Calculated properties

Calculations on aqueous-phase Hf–N bond scission by F⁻ in the model cluster Hf(OH)3-NH2 for the oxidised surface of hafnium nitride (pathway with the entering group first bound to the metal, at 1 M etchant with 3 more explicit waters) with DLPNO-CCSD(T)/CBS//B3LYP-D4 plus ωB97M-V/SMD solvation (remark: this method missed its lab check; includes the metal's uptake of water; the metal may hold too few waters) yield a complexation free energy at 25 °C (reactant complex minus separated reactants) of -94.5 kJ/mol, a relative Gibbs energy of TS1 (Hf-F formation, 25 °C, separated reactants taken as zero) of -63.2 kJ/mol, an intermediate free energy referenced to the free reactants (bond not yet broken, entering group other than water bonded to the metal, 25 °C) of -135.8 kJ/mol, a ΔG of TS2 vs. separated reactants (Hf–N cleavage, 25 °C) of -87.1 kJ/mol and a Gibbs free energy of the product complex relative to the separated reactants at 25 °C of -114.3 kJ/mol.
With r2SCAN+rVV10, we obtain for the band of the bend of OH bonded to Si (mixed with the Si-O stretch of OH bonded to Si; motion of the slab's own bonds; 5 modes per cell) at the reacting site after the step O-SiMe3* + BCl3 → O-BCl2* + SiMe3Cl (earlier: SiMe3(NMe2) binds at O-H and loses NMe2 as HNMe2) on low-cristobalite SiO2(101) (single-silanol coverage: 4.9 nm⁻²) (cell area 1.6 nm²) (remark: such values missed their lab check in r2SCAN+rVV10; the product may have lower forms) a ν̃_harm of the band's lowest-wavenumber component of 847 1/cm, a harmonic wave number of the uppermost mode in the band of 914 1/cm, an ω_harm for an E-field along the surface normal of 907 1/cm and a harmonic IR band position for light polarized parallel to the surface of 869 1/cm.
With r2SCAN with a full core hole, we obtain for an O atom (neighbours Zn at 1.91 Å (which has 2 O), Zn at 2.00 Å (4 O), Zn at 2.09 Å (4 O), In at 2.24 Å (6 O); 2.84 Å from the defect) at an O vacancy (charge 0; the missing O was bonded to 1 In and 3 Zn; nearest metals Zn at 1.3 Å, Zn at 1.5 Å, Zn at 2.1 Å, In at 2.6 Å and In at 3.4 Å) in amorphous ternary oxide containing indium and zinc in a mole ratio of 1 to 5 (1 eV smearing, energy calibration from the experimental ZnO peak position) (remark: such values missed their lab check; a learned potential made the glass; includes a lasting rearrangement of the glass) an onset energy of the oxygen K-edge NEXAFS spectrum at the 0.25 Mb level of 531.76 eV, a centroid energy of the O K-edge absorption spectrum between 528 and 548 eV of 538.53 eV, a X-ray absorption peak energy Ep (O K edge, 1st of 4 peaks) of 533.9 eV, an O K-edge absorption peak energy (2nd of 4 peaks) of 536.1 eV, an E_peak (O K-edge absorption, peak 3 of 4) of 540.6 eV and an oxygen K-edge absorption peak energy (4th of 4 peaks) of 547.0 eV.
With r2SCAN+rVV10, we obtain for the reaction Zr(OCH3)2* + F* + CH3OH(g) → Zr(OCH3)3* + HF(g) at a top Zr atom (originally bonded to 6 F) on β-ZrF4(-111) (1.80 nm² cell) (remark: not checked against measurements; a state may be metastable) a reaction energy of the ligand's uptake of 0.41 eV.
Calculations on an Al dopant on a Si site next to a Si-on-N antisite in beta-Si3N4 (No. 176) (charge +1, spin 1/2, on the N site with 3 Si at a mean 1.73 Å, about C1 symmetry, nucleus: Al with 3 N at 1.77 to 1.79 Å and 1 Si at 2.49 Å, part of the defect, 2.49 Å from the atom with the most spin) with hybrid DFT (HSE06) (remark: this charge is never the stable one) yield a ²⁷Al CQ of 24.7 MHz, an asymmetry parameter η of 0.24, a net unpaired spin inside the atomic Voronoi polyhedron of 0.096 electrons, a PAW-sphere p spin population of the atom of 0.016 electrons and a d-orbital spin population in the atom's PAW sphere of 0.020 electrons.
Calculations on the pre-reactive complex for the protonolysis reaction NbBr5 + H2O2 → Nb(OOH)Br4 + HBr in the gas phase (singlet state) with r2SCAN-D4//ωB97X-D3(BJ) (remark: not checked against measurements) yield an enthalpy minus the summed enthalpies of the isolated reactants, all at 298 K of -60.5 kJ/mol.
Calculations on diffusion of the interstitial C along the coincidence interface of RuAl(110) with O-terminated α-quartz SiO2(0001) (matched at 10:6 surface cells, rotated by 0°, SiO2 strained by 1.1% and -1%) with RPBE (remark: the same calculation in r2SCAN missed its lab check; an idealized interface; some host atoms leave their sites in the lowest form; not relaxed in its magnetic state; the interface was relaxed in a higher electronic state) yield an Em along [001] of 1.88 eV, an Em along [1-10] of 1.42 eV, a lowest-direction migration energy relative to bulk of -0.12 eV and a migration barrier in the easiest direction minus the bulk's, plus the segregation energy of -0.75 eV.
With harmonic transition-state theory on rev-vdW-DF2, we obtain for the reaction (Cp)* → cyclo[CCHCHCHCH]* + H* on Ni-terminated δ-Ni2Si(100) (axes b < a < c) precovered with 15.3 Si per nm² (surface cell area 1.05 nm²) (remark: this method missed its lab check on clean surfaces' barriers; the surface itself rearranges; the barrier may be too high, as the path starts above the reactants' lowest state) a log10 kf(200 °C) in s⁻¹ of 0.0, a log10 kf(300 °C) in s⁻¹ of 2.5 and a log10 kf(400 °C) in s⁻¹ of 4.3.
Calculations on the reaction I* + H* → HI(g) (recombinative desorption) at neighbouring atoms of two dimers in one row (Si-I and Ge-H) on otherwise hydrogen-covered, 2×1-reconstructed (001) surface of silicon (2.36 nm² supercell) with RPBE//r2SCAN+rVV10 (remark: not checked against measurements) yield an E(separated products) − E(initial state) of 2.43 eV.
Calculations on Pt (isolated adatom) on HfO2 (monoclinic, bare (-111) face) with transition-state theory on HSE06//r2SCAN+rVV10 with r2SCAN+rVV10's prefactor (remark: the same calculation in r2SCAN+rVV10 missed its lab check on barriers; the adatom is metastable, as it's lower once it enters or rearranges the surface) yield an adatom hop rate per path along the easy diffusion direction at 25 °C of 0.0022 s⁻¹, an adatom hop rate per path along the easy diffusion direction at 100 °C of 2.9 s⁻¹, an adatom hop rate per path along the easy diffusion direction at 250 °C of 10000 s⁻¹ and an adatom hop rate per path along the easy diffusion direction at 400 °C of 980000 s⁻¹.
With DFT (r2SCAN), we obtain for Fe impurity at the Σ5 (310)[001] symmetric tilt grain boundary in face-centered cubic Cu (0.81 nm² per solute atom) (remark: this method missed its lab check) an energy change on moving the solute from a substitutional site in bulk Cu to the most stable segregation site of -0.27 eV.
Calculations on an H atom (neighbours Ga at 1.54 Å (which has 3 O); nearest O at 2.62 and 2.73 Å) at interstitial H (charge -1; as H on metal; nearest metals Ga at 1.5 Å, Ga at 2.7 Å, Ga at 2.8 Å, Ga at 3.2 Å and Zn at 3.3 Å) in low-density amorphous InGaZnO4 (5.53 g/cm³) with HSE06 on r2SCAN geometries (remark: such values missed their lab check, which had only other elements; a learned potential made the glass; usually not the lowest form at this charge; includes a lasting rearrangement of the glass) yield a ²H quadrupole coupling constant C_Q of 0.083 MHz and an electric field gradient asymmetry parameter of 0.06.
With PBEsol ΔSCF on HSE06 geometries, we obtain for a Hf atom (bonded to 7 O at 2.00 to 2.30 Å; 3.0 Å from the defect's centre; 1.1 Å into the orthorhombic HfO2 from the interface) at interstitial H (charge +1; 1.4 Å into the amorphous SiO2 from the interface) in a stack of layer of (100)-oriented o-HfO2 with an amorphous SiO2 underlayer (remark: atoms' shifts narrowly missed their lab check; one small model of the interface; the frozen core made Hf's shifts 21% too large in test molecules) a Hf 4f CLS referenced to the mean line inside the orthorhombic HfO2 without the defect of 0.67 eV, a Hf 4f shift, initial-state part, relative to the mean line inside the defect-free orthorhombic HfO2 of 0.56 eV and a final-state term of ΔEB(Hf 4f) relative to the mean EB inside defect-free orthorhombic HfO2 of 0.11 eV.
With HSE06 on r2SCAN geometries, we obtain for an O atom (bonded to 2 In and 1 Ga; 2.81 Å from the defect) at interstitial H (charge -1; as H on metal; nearest metals In at 1.9 Å, In at 2.0 Å, Ga at 2.7 Å, In at 3.2 Å and In at 3.2 Å) in amorphous In-Ga oxide (In:Ga = 3:1) (remark: such values missed their lab check; a learned potential made the glass; usually not the lowest form at this charge; includes a lasting rearrangement of the glass) a nuclear quadrupole coupling constant C_Q of ¹⁷O of 6.09 MHz.
Calculations on a surface N atom (bonded to 5 Ti, and to Al of the adsorbate; level with the adsorbate-free surface's top heavy atom) beside the adsorbed product of the step AlEt3 → AlEt2* + Et* on bare TiN(100) (coverage 0.86 per nm²) with PBEsol ΔSCF on r2SCAN+rVV10 geometries (remark: its lab check passed, but had no case like this; the product may have lower forms) yield a BE(N 1s) relative to the Fermi edge with single-line experimental calibration of 397.38 eV and a binding energy offset of the nitrogen 1s photoemission peak from the substrate's own peak of -0.05 eV.
With PBEsol on HSE06 geometries, we obtain for a Mg dopant on a Si site next to a vanadium dopant on a Si site in 4H-SiC (4H polytype, charge -2, spin 1/2, on the quasi-cubic site of Si and the quasi-cubic site of Si, about C1 symmetry, nucleus: Si with 4 C at 1.81 to 1.91 Å, 3.1 Å from the atom with the most spin) (remark: the isotropic part lacks core polarization) an isotropic hyperfine constant a(²⁹Si) of -40.2 MHz and a silicon-29 dipolar hyperfine coupling constant (A∥ − A_iso)/2 of -1.54 MHz.